Cd4As2Br3 in Pa-3 | r2SCAN | cohesive energy: 2.20 eV per atom
CeIn3 in Pm-3m | r2SCAN | cohesive energy: 3.34 eV per atom
CeRh3 in Pm-3m | r2SCAN | cohesive energy: 5.73 eV per atom
L21 Co2MnGe | r2SCAN | cohesive energy: 4.41 eV per atom
Pb7O4(BO3)Br3 in C2/c | r²SCAN+rVV10 | cohesive energy: 4.39 eV per atom
Laves phase CsBi2 in Fd-3m | r2SCAN | cohesive energy: 2.10 eV per atom
Li2WO3(TeO3) in P21/c | r2SCAN | cohesive energy: 5.05 eV per atom
indium nitride (InN), structure from r2SCAN relaxation | RPA | cohesive energy: 3.66 eV per atom [measured: cohesive energy 3.86 eV per atom (heats of formation)]
YNiC2 in Amm2 | r²SCAN+rVV10 | cohesive energy: 6.62 eV per atom
3R-ZrCl2 in R3m, on the r2SCAN+rVV10 structure | diffusion Monte Carlo | cohesive energy: 4.83 eV per atom
HfPtSn in F-43m, structure from r2SCAN relaxation | RPA | cohesive energy: 6.13 eV per atom
Tl3AsSe3 in R3m | r2SCAN | cohesive energy: 2.77 eV per atom
Cs2ZnGe3Se8 in P212121 | r2SCAN | cohesive energy: 3.25 eV per atom
monoclinic strontium chromate | r²SCAN+rVV10 | cohesive energy: 5.44 eV per atom
α-lithium nitride | r²SCAN+rVV10 | cohesive energy: 2.88 eV per atom
tungsten oxytetrachloride (WOCl4) in I4, geometry: r2SCAN-rVV10 | RPA | cohesive energy: 3.82 eV per atom
cryolite-type potassium hexafluoroyttrate in P21/c | r2SCAN | cohesive energy: 4.77 eV per atom
Tl3CuNb2Se12 in P21/c | r2SCAN | cohesive energy: 3.51 eV per atom
CsSbSe2 in P21/c | r²SCAN+rVV10 | cohesive energy: 3.09 eV per atom
β-CdTeO3 in Pnma | r2SCAN | cohesive energy: 3.61 eV per atom
B1 rubidium fluoride | r²SCAN+rVV10 | cohesive energy: 3.78 eV per atom [measured: cohesive energy 717 kJ/mol (heats of formation)]
SrCd2Sb2 in P-3m1 | r²SCAN+rVV10 | cohesive energy: 2.68 eV per atom
α-cadmium sulfate | r²SCAN+rVV10 | cohesive energy: 4.22 eV per atom
Co2FeGa in Fm-3m, on the r2SCAN structure | RPA | cohesive energy: 4.09 eV per atom